First-principles data

At the DFT-PBEsol level, the (110) face of IrCo2Ag [No. 47] (slab thickness = 6.4 Å) (remark: doubtful) shows a near-Fermi-level density of states (DOS, window half-width ≈ 0.2 eV) of 1.168 states/eV per atom and a spin polarization P close to the Fermi level of -48.56 %.
At the DFT-PBEsol level, the (11-20) face of ScCu2N2I [No. 187] (slab thickness = 9.7 Å) shows a near-Fermi-level density of states (DOS, window half-width ≈ 0.2 eV) of 0.566 states/eV per atom.
At the DFT-PBEsol level, a film, in (111) orientation, of NiAs2 (~10 Å thick, outermost As replaced by Sb) shows a near-Fermi-level density of states (DOS, window half-width ≈ 0.2 eV) of 0.647 states/eV per atom.
At the DFT (LDA) level, the (100) face of ordered Zr0.5Ti0.5Si [No. 31] (slab thickness = 5.6 Å) shows a near-Fermi-level density of states (DOS, window half-width ≈ 0.2 eV) of 0.568 states/eV per atom.
At the DFT-PBEsol level, the (001) face of GaTa4Se8 [No. 216] (slab thickness = 15.5 Å) shows a near-Fermi-level density of states (DOS, window half-width ≈ 0.2 eV) of 0.374 states/eV per atom.
According to DFT (LDA), ScH2Cl [No. 191] has a near-Fermi-level density of states (DOS, window half-width ≈ 0.2 eV) of 0.101 states/eV per atom.
According to DFT-PBE, the (110) face of CoAu [No. 123] (slab thickness = 3.9 Å) has a near-Fermi-level density of states (DOS, window half-width ≈ 0.2 eV) of 1.072 states/eV per atom, a spin polarization P close to the Fermi level of -72.95 % and a maximum site-projected spin moment of 1.964 Bohr magnetons.
According to DFT-PBEsol, the (0001) surface of Tl [P63/mmc] (13.9 Å film) has a near-Fermi-level density of states (DOS, window half-width ≈ 0.2 eV) of 0.529 states/eV per atom.